First-principles data

GaAl6P4As3 [R3m] | SevenNet-0 (machine-learned potential) | atomic volume: 22 Å³ per atom
ordered In0.5Ga0.5P0.25As0.75 [P3m1] | PET-OMat-S (machine-learned potential) | atomic volume: 26 Å³ per atom
NbTa2N3 [P-62c] | LDA | atomic volume: 11 Å³ per atom
Ir5RuCr2 [I4/mmm] | PBEsol | atomic volume: 13 Å³ per atom
AlRh2Ta [Fm-3m] | BLYP | atomic volume: 16 Å³ per atom
YZrIr2Ga [F222] | HISS | atomic volume: 20 Å³ per atom
Ga2B2As3Sb [R3m] | HSE06 | atomic volume: 19 Å³ per atom
Au2Ru2MoTa [Amm2] | HSE06 | atomic volume: 16 Å³ per atom